Simulation summary

DFT-PBEsol run on RbBr2 (space group C2/m) finished: volume = 39.0 Å³ per atom
PET-OMat-S (machine-learned potential) run on BaIrNiCu (space group R3m), -0.8% (0001) biaxial strain (remark: without LO-TO splitting) finished: top optical phonon = 239 cm⁻¹
LDA (VWN) run on Au2SnSb2 (space group R-3m) finished: calculated band gap = 0.00 eV
DFT (LDA) run on Zn2Hg2SeTe3 (space group P3m1) finished: elastic constant C44 = 15.94 GPa, Poisson's ratio (Hill average) = 0.338, longitudinal speed of sound in a polycrystal = 3.305 km/s, transverse speed of sound in a polycrystal = 1.633 km/s, elastic Debye temperature = 177.4 K
DFT-r2SCAN run on BaPbSO6 (space group P312) finished: volume = 14.7 Å³ per atom
MS1 run on NiSi (space group P4/nmm), on the lattice of PdSi finished: density of states within about 0.2 eV of the Fermi level = 0.356 states/eV per atom, mean Fermi velocity = 5.481 10⁵ m/s
DFT (LDA) run on VTaC2 (space group R-3m) finished: density of states within about 0.2 eV of the Fermi level = 0.397 states/eV per atom, mean Fermi velocity = 5.009 10⁵ m/s
vdW-DF3-opt2 run on Ti4Zn (space group I4/mmm), +1.2% (100) biaxial strain finished: density of states within about 0.2 eV of the Fermi level = 1.322 states/eV per atom
optB88-vdW run on AsP (space group P-3m1) finished: volume = 24.2 Å³ per atom
DFT-r2SCAN run on In5GaP2Sb4 (space group Cm) finished: energy of formation = -0.25 eV per atom
DFT-r2SCAN run on tristrontium aluminate (Sr3Al2O6) (space group I4/mmm) finished: lattice constant a = 3.751 Å, lattice constant c = 20.22 Å, density = 4.821 g/cm³, mean distance to the nearest neighbour = 2.038 Å, shortest distance from O to its first shell of neighbours = 1.796 Å, longest distance from O to its first shell of neighbours = 1.911 Å
DFT-PBEsol run on Sr2ZnGa3 (space group Cm) finished: resistivity at 300 K = 37.5 μΩ cm
rev-vdW-DF2 run on PtPd (space group I41/amd) finished: volume = 15.2 Å³ per atom
DFT-PBEsol run on antiperovskite Ti3InN, +1% (001) biaxial strain finished: lowest optical phonon at the zone centre (negative if imaginary) = 165.6 cm⁻¹
optB86b-vdW run on TiIrCu (space group Cmcm), at 7.5 GPa finished: density of states within about 0.2 eV of the Fermi level = 0.516 states/eV per atom
rVV10 run on sulphur (S) (space group P3221), under uniaxial strain of -0.75% in the [0001] direction (remark: doubtful: it relaxed to a cell whose proportions differ from the given one's by over 8%) finished: energy relative to the unstrained cell = 0.553 meV/atom, uniaxial stress, positive in tension = -0.932 GPa
DFT-r2SCAN run on TiAg3Te4 (space group P-43m) finished: density of states within about 0.2 eV of the Fermi level = 0.885 states/eV per atom
r2SCAN-L run on GeSiC (space group P3m1), at 1.5 GPa finished: density of states within about 0.2 eV of the Fermi level = 0.184 states/eV per atom
DFT-HSE06 run on MgZn3Se2STe (space group Cm) finished: lowest optical phonon at the zone centre (negative if imaginary) = 68.61 cm⁻¹
EAM (force field) run on Zr6WPt (space group I4/mmm), at 1.5 GPa (remark: doubtful: it relaxed to a cell whose proportions differ from the given one's by over 8%) finished: lowest optical phonon at the zone centre (negative if imaginary) = 38.80 cm⁻¹
DFT-PBEsol run on Au2SbTe (space group Amm2) finished: lowest optical phonon at the zone centre (negative if imaginary) = 61.62 cm⁻¹
PET-OMat-S (machine-learned potential) run on Au2InAlS2Se2 (space group C2) finished: bulk modulus = 27 GPa
DFT-PBEsol run on CoPtF6 (space group R-3), at 3 GPa finished: calculated band gap = 0.34 eV
DFT (LDA) run on Mg2AgGaTe4 (space group I-42m) (remark: without LO-TO splitting) finished: top optical phonon = 269 cm⁻¹
DFT (LDA) run on Cu3ZnGa2 (space group P4/mmm), on the lattice of Ir3ZnGa2 finished: density of states within about 0.2 eV of the Fermi level = 0.260 states/eV per atom
SevenNet-0 (machine-learned potential) run on Pt4Pd3Si (space group I4/mmm) finished: lowest optical phonon at the zone centre (negative if imaginary) = -122.4 cm⁻¹
DFT-HSE06 run on Ca4N2HI (space group R-3m) finished: mean electron mass = 0.72 electron masses
PET-MAD-S 1.6 (machine-learned potential) run on K4H3F (space group I4/mmm) finished: lowest optical phonon at the zone centre (negative if imaginary) = 90.46 cm⁻¹
MS-PBEl run on Hf2RuNi (space group P4/mmm), at the lattice parameters of Hf2RuRh finished: density of states within about 0.2 eV of the Fermi level = 0.716 states/eV per atom, mean Fermi velocity = 3.920 10⁵ m/s
AM05 run on GeSi2C2Sn (space group I-4m2) finished: density of states within about 0.2 eV of the Fermi level = 0.223 states/eV per atom
DFT-HSE06 run on BaSrBi10 (space group C2/m) finished: calculated band gap = 0.00 eV
MACE-MPA-0 (machine-learned potential) run on YNiZn4 (space group P-6m2) finished: elastic constant C44 = 55.84 GPa, Poisson's ratio (Hill average) = 0.261, longitudinal speed of sound in a polycrystal = 4.765 km/s, transverse speed of sound in a polycrystal = 2.709 km/s, elastic Debye temperature = 355.8 K